DFT results

At the DFT (r2SCAN) level, monoclinic rhodium diantimonide (RhSb2) (No. 14) shows a ΔE_f of -0.50 eV per atom.